Calculated properties

1. Sc6Bi3TeS2 (space group C2/m): r²SCAN mass density 6.433 g/cm^3, average nearest-neighbor distance 2.750 Å, a-axis lattice constant 6.972 Å, b lattice parameter 12.05 Å, unit-cell edge length c 7.084 Å, lattice angle β of the conventional cell 109.2 °
2. monoclinic MnPtCo₂Ni₄B₈ (space group Cm): r²SCAN mass density 8.724 g/cm^3, average nearest-neighbor distance 1.939 Å, a-axis lattice constant 7.901 Å, b lattice parameter 6.025 Å, unit-cell edge length c 6.776 Å, lattice angle β of the conventional cell 125.6 °
3. Fe4Sb4SeS3 (space group P1): HSE mass density 7.438 g/cm^3, average nearest-neighbor distance 2.313 Å, a-axis lattice constant 5.960 Å, b lattice parameter 5.994 Å, unit-cell edge length c 6.005 Å, avg. distance from Se to its 3 NNs 2.297 Å
4. AlIn2GaPAs3 (space group Cm): r²SCAN mass density 4.855 g/cm^3, average nearest-neighbor distance 2.480 Å, a-axis lattice constant 28.04 Å, b lattice parameter 4.118 Å, unit-cell edge length c 7.133 Å, lattice angle β of the conventional cell 104.7 °
5. orthorhombic TaNb₂WO₈ (space group Imm2): r2SCAN+D3(BJ) mass density 7.836 g/cm^3, average nearest-neighbor distance 2.030 Å, a-axis lattice constant 2.912 Å, b lattice parameter 19.36 Å, unit-cell edge length c 5.102 Å, avg. distance from O to its 3 NNs 2.062 Å
6. monoclinic AsP₃Te₆ (space group Cm): rVV10 mass density 5.444 g/cm^3, average nearest-neighbor distance 2.680 Å, a-axis lattice constant 20.04 Å, b lattice parameter 4.046 Å, unit-cell edge length c 7.087 Å, lattice angle β of the conventional cell 97.76 °
7. tetragonal Sc₅Sb₄Te (space group I4/m): r²SCAN mass density 5.458 g/cm^3, average nearest-neighbor distance 2.914 Å, a-axis lattice constant 9.313 Å, unit-cell edge length c 5.889 Å, avg. distance from Sb to its 6 NNs 2.936 Å
8. tetragonal V₃CrPt₄ (space group I4/mmm): GGA-PBEsol (remark: doubtful) mass density 14.96 g/cm^3, average nearest-neighbor distance 2.664 Å, a-axis lattice constant 5.329 Å, unit-cell edge length c 7.702 Å, avg. distance from V to its 12 NNs 2.684 Å, avg. distance from Cr to its 12 NNs 2.684 Å
9. monoclinic Ni₃PdAu₃In₂ (space group Cm): r²SCAN mass density 13.23 g/cm^3, average nearest-neighbor distance 2.696 Å, a-axis lattice constant 8.394 Å, b lattice parameter 4.048 Å, unit-cell edge length c 8.346 Å, lattice angle β of the conventional cell 102.5 °
10. monoclinic B₈P₂As₂Bi₃Sb (space group Pm): HSE mass density 6.813 g/cm^3, average nearest-neighbor distance 2.084 Å, a-axis lattice constant 6.156 Å, b lattice parameter 3.553 Å, unit-cell edge length c 11.85 Å, lattice angle β of the conventional cell 99.97 °
11. monoclinic CsNa₂TaSe₃S (space group Cm): GGA-PBEsol mass density 4.197 g/cm^3, average nearest-neighbor distance 2.599 Å, a-axis lattice constant 8.967 Å, b lattice parameter 10.79 Å, unit-cell edge length c 6.670 Å, lattice angle β of the conventional cell 129.6 °
12. triclinic Co₂NiRu₅Ge₂Si₆ (space group P1): GGA-PBEsol mass density 8.286 g/cm^3, average nearest-neighbor distance 2.355 Å, a-axis lattice constant 6.536 Å, b lattice parameter 6.544 Å, unit-cell edge length c 6.575 Å, avg. distance from Ni to its 13 NNs 2.633 Å